DFT results

tetragonal Pd6NiSn intermetallic in No. 123 by DFT (r2SCAN) → volume 15.0 Å³/atom